In substituting for Cd in CdCr2SnO6 (R3) (1 in 4) was studied in PBEsol (remark: doubtful: the moment doesn't fit the electron count, so bands are partly filled on this k-mesh), where its total magnetic moment per cell equals 24.48 μB and its maximum local spin moment equals 2.868 μB.

A neutral In-site vacancy (site 1 of 3) in Y2Sc2In3N7 (R3m) (42-atom cell) was studied in PBEsol (remark: doubtful: it relaxed to a cell whose proportions differ from the given one's by over 8%), where its total magnetic moment per cell equals 1.749 μB and its maximum local spin moment equals 0.216 μB.

A vanadium substitutional on Ti (site 1 of 3) in Ti5Pt5Ge2Si3 (Imm2) (1 in 10) was studied in r2SCAN+D3(BJ)-ATM, where its total magnetic moment per cell equals 1 μB and its maximum local spin moment equals 1.216 μB.

Within r2SCAN, a neutral S-on-Pb antisite (site 4 of 4) in Pb7SnS8 (P4/mmm) (32-atom cell) (remark: doubtful: the moment doesn't fit the electron count, so bands are partly filled on this k-mesh) is found to have a total magnetic moment per cell of 2.516 μB and a maximum local spin moment of 1.507 μB.

A vanadium substitutional on Hf in t-HfO2 (1 in 16) was studied in r2SCAN+D3(BJ)-ATM, where its total magnetic moment per cell equals 1 μB and its maximum local spin moment equals 0.820 μB.

A neutral Zn-site vacancy (site 1 of 6) in ZnO (P3m1) (36-atom cell) was studied in r2SCAN (remark: doubtful: the moment doesn't fit the electron count, so bands are partly filled on this k-mesh), where its total magnetic moment per cell equals 1.456 μB and its maximum local spin moment equals 0.342 μB.

Au substituting for Cd (site 2 of 3) in MgCd7O8 (P3m1) (1 in 21) was studied in SOGGA (remark: doubtful: the moment doesn't fit the electron count, so bands are partly filled on this k-mesh), where its total magnetic moment per cell equals 0.763 μB and its maximum local spin moment equals 0.222 μB.

Within PBEsol+SOC, a Mg substitutional on Li in LiO (C2/m) (6.25% Mg) is found to have a total magnetic moment per cell of 1 μB, a maximum local spin moment of 0.400 μB and a largest orbital moment magnitude on any atom of 0.002 μB.

Within r2SCAN, a neutral Ga vacancy (site 5 of 8) in a sheet of Ga4Te2SeS (32-atom cell) is found to have a total magnetic moment per cell of 1 μB and a maximum local spin moment of 0.271 μB.

Within PBEsol, a neutral Sb-site vacancy (next to 4 Ga) in InGa4AlSb6 (P2) (24-atom cell) (remark: doubtful) is found to have a total magnetic moment per cell of 0.213 μB and a maximum local spin moment of 0.016 μB.

Within PBEsol, a Cl substitutional on Se in chalcopyrite CuBSe2 (1 in 16) (remark: doubtful) is found to have a total magnetic moment per cell of 0.177 μB and a maximum local spin moment of 0.026 μB.

A neutral P-site vacancy (next to 1 Al, 2 Ga and 1 In) in In2GaAlP4 (Pc) (32-atom cell) was studied in PBEsol (remark: doubtful), where its total magnetic moment per cell equals 0.162 μB and its maximum local spin moment equals 0.016 μB.

Within r2SCAN, a Be substitutional on N in CN (Pnnm) (1 in 16) is found to have a total magnetic moment per cell of 1 μB and a maximum local spin moment of 0.191 μB.

A neutral Sb-on-S antisite (2-fold site) in a sheet of Sb2S3 (30-atom cell) was studied in r2SCAN, where its total magnetic moment per cell equals 1 μB and its maximum local spin moment equals 0.301 μB.

Within r2SCAN, Mn substituting for Nb in Nb3Ir (Pm-3n) (1 in 24) (remark: doubtful) is found to have a total magnetic moment per cell of 3.059 μB.

A neutral Sb-site vacancy (next to 1 Al and 3 In) in In3AlAs2Sb2 (P1) (32-atom cell) was studied in PBEsol (remark: doubtful), where its total magnetic moment per cell equals 0.500 μB and its maximum local spin moment equals 0.072 μB.

A Mo substitutional on Cd in CdIn2O4 (I4_1/amd) (1 in 4) was studied in TASK (remark: doubtful: the moment doesn't fit the electron count, so bands are partly filled on this k-mesh), where its total magnetic moment per cell equals 2.778 μB and its maximum local spin moment equals 2.187 μB.

A neutral Mo-on-Te antisite (site 3 of 3) in W3MoS5Te3 (Cm) (24-atom cell) was studied in rVV10, where its total magnetic moment per cell equals 2 μB and its maximum local spin moment equals 1.440 μB.

Mo substituting for Ca in Ca2SnO4 (Pbam) (1 in 8) was studied in r2SCAN+D3(BJ)-ATM (remark: doubtful: the moment doesn't fit the electron count, so bands are partly filled on this k-mesh), where its total magnetic moment per cell equals 2.694 μB and its maximum local spin moment equals 1.817 μB.

Within r2SCAN, Sc substituting for Cu (site 2 of 2) in Cu3Nb2O8 (P-1) (8.33% Sc) (remark: not the ground state) is found to have a total magnetic moment per cell of 10 μB and a maximum local spin moment of 0.676 μB.

Li4Mn2Br7Cl (Imm2) (middle pair) was studied in PBEsol, where its total magnetic moment per cell equals 20 μB, its maximum local spin moment equals 4.475 μB and its pair binding energy (negative = bound) equals -0.013 eV.

Within HLE17, a La substitutional on Ti in rutile (TiO2) (25% La) is found to have a total magnetic moment per cell of 1 μB and a maximum local spin moment of 0.756 μB.

A neutral Cd-site vacancy (site 2 of 3) in Mg2Cd4S3Se3 (P2/m) (24-atom cell) was studied in mBEEF (remark: doubtful), where its total magnetic moment per cell equals 0.442 μB and its maximum local spin moment equals 0.044 μB.

Within LDA, a Cd substitutional on Tl in Tl2ZrBr6 (C2/m) (1 in 8) is found to have a total magnetic moment per cell of 1 μB and a maximum local spin moment of 0.624 μB.

Within PBEsol, a N substitutional on O (site 1 of 3) in SnGe3O8 (Cmmm) (1 in 16) is found to have a total magnetic moment per cell of 1 μB and a maximum local spin moment of 0.290 μB.

A neutral Al-on-P antisite (next to 4 Al) in GaAl5P2As4 (P3m1) (48-atom cell) was studied in PBEsol (remark: doubtful), where its total magnetic moment per cell equals 0.222 μB and its maximum local spin moment equals 0.035 μB.

Within LDA, a neutral Nb-on-Te antisite (4-fold site) in NbCoTe2 (P3m1) (36-atom cell) is found to have a total magnetic moment per cell of 1 μB and a maximum local spin moment of 0.369 μB.

Within HSE06, a Ni substitutional on Pt (next to 12 Pt) in Pt7Sn (Fm-3m) (1 in 28) (remark: doubtful) is found to have a total magnetic moment per cell of 7.244 μB.

Within r2SCAN, a Cr substitutional on Hg in wurtz-stannite Cu2HgSiS4 (1 in 4) is found to have a total magnetic moment per cell of 4 μB and a maximum local spin moment of 3.539 μB.

Within LDA, a Sb substitutional on Sn in ZnAl2SnO6 (R3) (1 in 4) is found to have a total magnetic moment per cell of 0.926 μB and a maximum local spin moment of 0.438 μB.

Within r2SCAN+D3(BJ), a Hg substitutional on Ga (site 4 of 6) in Ga6Se5S (P3m1) (1 in 24) (remark: doubtful) is found to have a total magnetic moment per cell of 0.137 μB and a maximum local spin moment of 0.011 μB.

A Ba substitutional on Na in NaC (Immm) (1 in 16) was studied in r2SCAN (remark: doubtful: the moment doesn't fit the electron count, so bands are partly filled on this k-mesh), where its total magnetic moment per cell equals 0.520 μB and its maximum local spin moment equals 0.032 μB.